Task: estimate the RPBE on rescaled r2SCAN geometries result for a single Cl atom inserted into amorphous Ti₄₂Si₈N₅₀ (in one cell, at the most stable site, with nearby atoms Ti 2.45, Ti 2.50, Ti 2.56, Ti 2.60, N 2.78, Si 2.81 Å away, without zero-point energy) (remark: not checked against measurements; a most stable site has a host atom moved to another place, and a lower one may have been missed; a learned potential made the glass).
Answer: solution energy Es per dissolved atom at the energetically preferred site, from Cl₂ gas -1.09 eV

Q: What does HSE06 give for platinum in an interstitial position (Ptᵢ) in zinc blende boron nitride (remark: the guest may have taken a host atom's site)?
A: The nearest-neighbour distance dNN of Pt (neighbour: B), charge +1 is 1.88 Å, the nearest-neighbour distance dNN of Pt (neighbour: B), charge 0 is 1.86 Å and the nearest-neighbour distance dNN of Pt (neighbour: N), charge -1 is 1.90 Å.

Q: What does LAK ΔSCF on r2SCAN geometries give for an O atom (neighbours Zn at 1.93 Å (which has 4 O), Zn at 2.04 Å (4 O), In at 2.21 Å (5 O), In at 2.47 Å (6 O); 2.46 Å from the defect) at an O vacancy (charge 0; the missing O was bonded to 2 In and 2 Zn; nearest metals Zn at 1.7 Å, In at 1.8 Å, In at 2.1 Å, Zn at 2.3 Å and Zn at 3.0 Å) in amorphous In-Zn oxide (In:Zn = 1:1) (remark: not checked against measurements; a learned potential made the glass)?
A: The ΔEB(O 1s) with respect to the pristine-film O average is 0.14 eV.

Task: estimate the r2SCAN+rVV10 with HSE06 band edges + a hydrogenic model with r2SCAN's band mass result for interstitial Na in 2H-MoTe2 [P63/mmc] (remark: a lower state may be missing).
Answer: E(+1/0) - E_VBM 1.16 eV and E_CBM - E(+1/0) 0.03 eV

Q: What does HSE06 give for a nickel substitutional on aluminum (NiAl) in α-alumina (charge 0, spin 1/2, about C1 symmetry, nucleus: Al with 6 O at 1.84 to 1.98 Å, 3.49 Å from the atom with the most spin) (remark: the isotropic part lacks core polarization)?
A: The ²⁷Al Fermi contact coupling A_iso is 3.24 MHz and the ²⁷Al dipolar hyperfine coupling b (A∥ = a_iso + 2b) is 0.78 MHz.

Task: estimate the HSE06 result for Hf on In's site next to N on O's site in bixbyite In2O3 [Ia-3] (in its lowest form at each charge) (remark: the pair may not be bound; not checked against measurements).
Answer: lowest principal value of the force dipole tensor at defect charge q = +2, Fermi level at the top of the valence band (positive when it dilates the crystal) -0.3 eV, second-largest principal value of the elastic dipole tensor Pij at q = +2 with the Fermi level at the valence band edge (positive sign for expansion) 4.1 eV and highest principal component of the elastic dipole tensor, P_max (charge state +2, Fermi level at the valence band maximum, positive for expansion of the host) 8.3 eV

Q: What does rev-vdW-DF2 give for the reaction RhCp(CO)2* → RhCp(CO)* + CO* on Rh(111) precovered with 7.6 CO per nm² (surface cell area 1.57 nm²) (remark: this method missed its lab check on clean surfaces' barriers)?
A: The activation energy (Ea) relative to the adsorbed reactant state is 0.04 eV, the apparent activation energy relative to the gas-phase reactant is -2.77 eV and the transition-state energy relative to that on the clean surface, both referenced to the gas phase is 0.36 eV.

Task: estimate the RPBE//rev-vdW-DF2 result for MoCp2Cl2 adsorbed on Mo(110) precovered with 6.8 Cl per nm² (1.75 nm² cell) (remark: the same calculation in rev-vdW-DF2 missed its lab check on clean surfaces; an adsorbed state may be short-lived).
Answer: ΔE_ads (negative for stable adsorption) 0.67 eV

Q: What does ωB97M-V/SMD//B3LYP-D4 give for the etch reaction of GeH(OH)₂-GeH₃ with N(CH₃)₄⁺/OH⁻ (germanium cluster model, Ge-Ge bond breaking, aqueous) (3 additional explicit water molecules, 1 M preassociated etchant, associative pathway) (remark: this method missed its lab check; ωB97M-V's barriers for Ge and SiGe are far above those from measured etch rates)?
A: The ΔE‡_elec(gas) contribution to ΔG‡ (25 °C) is -96.3 kJ mol⁻¹, the ΔΔG‡_solv (continuum model, 25 °C) is 107.4 kJ mol⁻¹, the zero-point energy contribution to the Gibbs free energy of activation at 25 °C is -1.5 kJ mol⁻¹, the thermal enthalpy component of the free energy barrier at 25 °C is -1.8 kJ mol⁻¹ and the entropy correction (-TΔS) to the Gibbs activation energy at 25 °C is 58.1 kJ mol⁻¹.

Task: estimate the rev-vdW-DF2 result for the band of the antisymmetric C-H stretch of CH3 bonded to C (the higher in wavenumber of 2 such; 2 modes per cell) at the reacting site after the step Ru(dmbd)(CO)3 → Ru(dmbd)(CO)2* + CO* (dmbd = 2,3-dimethylbutadiene) on pristine W(110) slab (cell area 1.1 nm²) (remark: the product may have lower forms).
Answer: average bond length for the stretching mode 1.099 Å

Q: What does binary-encounter-Bethe (BEB) theory on G0W0 levels//ωB97X-D3(BJ) give for gaseous Mg(NMe2)2 (name: bis(dimethylamido)magnesium) (remark: not checked against measurements)?
A: The total EI cross section (50 eV) is 20.1 Å², the total EI cross section (70 eV) is 20.9 Å², the total EI cross section (100 eV) is 20.1 Å², the total EI cross section (200 eV) is 15.6 Å², the total EI cross section (500 eV) is 9.04 Å² and the total EI cross section (1000 eV) is 5.44 Å².

Q: What does binary-encounter-Bethe (BEB) theory on G0W0 levels//ωB97X-D3(BJ) give for gaseous Mo(C2H4)(CO)3 (name: tricarbonyl(ethylene)molybdenum) (remark: not checked against measurements)?
A: The total EI cross section (50 eV) is 20.1 Å², the total EI cross section (70 eV) is 21.5 Å², the total EI cross section (100 eV) is 21.2 Å², the total EI cross section (200 eV) is 17.3 Å², the total EI cross section (500 eV) is 10.4 Å² and the total EI cross section (1000 eV) is 6.36 Å².

Task: estimate the PBEsol on rescaled r2SCAN geometries result for a free-standing (0001) nanofilm (thickness 4.02 nm) of rhenium [No. 194] (conduction along [112̄0] at 300 K, 18 atomic planes thick) (remark: not checked against measurements; a lower magnetic state may have been missed).
Answer: Sharvin conductance per width GSh/W at a Fermi-level offset of -0.2 eV 64.9 G₀/nm, Sharvin conductance per width GSh/W at a Fermi-level offset of -0.1 eV 58.7 G₀/nm, Sharvin conductance per width GSh/W at a Fermi-level offset of +0.1 eV 51.9 G₀/nm and Sharvin conductance per width GSh/W at a Fermi-level offset of +0.2 eV 52.5 G₀/nm

Q: What does rev-vdW-DF2 give for the reaction Sc(MeCp)3* → Sc(cyclo[C(CH2)CHCHCHCH])(MeCp)2* + H* on Al/Sc-terminated Al3Sc(111) precovered with 2.5 CH3CH(CH2)CH3 per nm² (surface cell area 2.03 nm²) (remark: this method missed its lab check on clean surfaces' barriers; the surface itself rearranges; the layer rearranges into a higher form than its reference, and a lower one may exist)?
A: The activation energy (Ea) relative to the adsorbed reactant state is 1.32 eV and the transition-state energy relative to that on the clean surface, both referenced to the gas phase is 0.13 eV.

Q: What does optB86b-vdW on r2SCAN geometries give for Os in solid solution in molybdenum monocarbide [No. 187] (chemical potentials bounded by the elemental phases or spontaneous vacancy formation, competing compounds not considered) (remark: the same calculation in r2SCAN missed its lab check)?
A: The activation energy for Mo-vacancy-mediated diffusion at equilibrium under Mo-rich conditions, referenced to the most stable site is 9.24 eV and the C-rich equilibrium activation enthalpy of diffusion via V_Mo, with its most stable site as the zero of energy is 8.79 eV.

Task: estimate the r2SCAN on HSE06 geometries result for the zirconium–titanium complex (ZrHf–TiHf) in monoclinic hafnium oxide [No. 14] (charge -2, spin 1, about C1 symmetry, nucleus: Hf with 7 O at 2.05 to 2.27 Å, 3.39 Å from the atom with the most spin).
Answer: Voronoi spin population of the atom 0.016 electrons

Q: What does rev-vdW-DF2 give for Mo(CO)₆* → Mo(CO)₅* + CO* on silicon-terminated tetragonal MoSi₂(112) with 4.8 preadsorbed CH₃/nm² (surface cell area 1.65 nm²) (remark: this method missed its lab check on clean surfaces' barriers; the surface itself rearranges; the layer rearranges into a higher form than its reference, and a lower one may exist; it binds differently on the clean surface)?
A: The transition-state energy relative to that on the clean surface, both referenced to the gas phase is 2.35 eV.

Q: What does PW6B95-D3(BJ)//ωB97X-D3(BJ) give for the gas-phase abstraction NbH3Cp2 + NH2 → NbH2Cp2 + NH3 (remark: the same calculation in ωB97M-V missed its lab check on activation energies)?
A: The activation enthalpy ΔH‡ at 298 K for the doublet pathway from isolated reactants is -14.1 kJ mol⁻¹.

Q: What does r2SCAN+rVV10 give for the reaction O-H* + Si2Cl6 → O-Si(SiCl3)Cl2* + HCl (first ligand exchange; SiCl3 = trichlorosilyl) on hydroxylated anatase TiO2(001), with 4.7 terminal OH per nm² (1.28 nm² cell) (remark: this method missed its lab check on barriers; other bonds change too; the saddle may be that of another motion)?
A: The activation energy from an intermediate is 0.53 eV, the relative energy of the transition state (zero = separated reactants) is -0.14 eV and the ΔE‡_rev (referenced to an intermediate) is 0.56 eV.

Task: estimate the r2SCAN result for an O atom (bonded to 2 In and 2 Zn; 2.75 Å from the defect) at an O vacancy holding one H (charge +1; as H on metal; the missing O was bonded to 2 In, 1 Ga and 1 Zn; nearest metals Ga at 1.7 Å, In at 2.2 Å, In at 2.5 Å, Zn at 2.5 Å and Ga at 3.2 Å) in amorphous In-Ga-Zn oxide (In:Ga:Zn = 2:1:3) (remark: not checked against measurements; a learned potential made the glass; without the cell's charged background, about 0.2 eV higher per unit of positive charge; with the core hole its sign may differ).
Answer: initial-state O 1s core-level shift (CLS) from the mean O binding energy in the defect-free film 0.31 eV and initial-state contribution to the O 1s binding energy shift, referenced to the same atom with no defect present 0.16 eV

Q: What does r2SCAN give for the vacancy–gallium complex (VAs–GaAs) in gallium arsenide (net charge -1 e)?
A: The Q_Ga (Bader, single atom at r = 1.6 Å from the defect centre) is 0.35 e, the Q_Ga (Bader, single atom at r = 2.0 Å from the defect centre) is -0.05 e, the Q_Ga (Bader, single atom at r = 3.0 Å from the defect centre) is 0.46 e, the mean QTAIM charge q(Ga) of 2 atoms 3.1 Å from the centre of the defect is 0.45 e, the Q_As (Bader, single atom at r = 3.3 Å from the defect centre) is -0.65 e and the Q_Ga (Bader, single atom at r = 3.5 Å from the defect centre) is 0.61 e.

Q: What does r2SCAN give for V-doped 4H-SiC (P6₃mc, 1.3×10²¹ cm⁻³, 2.78% of C sites substituted) (periodic array of neutral dopants, hexagonal site beside 4 Si, at the undoped r2SCAN lattice, site symmetry m, no SOC) (remark: not checked against measurements; another form is close in energy, and other methods may prefer it)?
A: The impurity potential seen by electrons 0.40 eV from EC at a crystal momentum transfer of 0.79 Å⁻¹ (rms matrix element × V_cell) is 110 eV Å³.

Task: estimate the r2SCAN+rVV10 result for the reaction Sn* + F* + Ga(NMe2)3(g) → Sn(NMe2)* + GaF(NMe2)2(g) at a top Sn atom (originally bonded to 5 O and 1 F) on rutile SnO₂(110) fluorinated to a coverage of 9.3 F atoms/nm² (1.29 nm² surface cell) (remark: not checked against measurements; a ligand is more a radical than an anion; electrons also move or pair; its electronic state is in doubt; sensitive to the slab's thickness).
Answer: ΔE_rxn for the ligand-uptake step -0.88 eV

Q: What does r2SCAN with semicore states give for an O atom (bonded to 4 Ga at 1.88 to 2.14 Å) in Ga-Zn-O in the amorphous phase (Ga:Zn at. ratio 5:1) (pristine structure from quench run 7) (remark: such values missed their lab check; a learned potential made the glass)?
A: The electric quadrupole coupling constant C_Q of the O-17 nucleus is -1.82 MHz.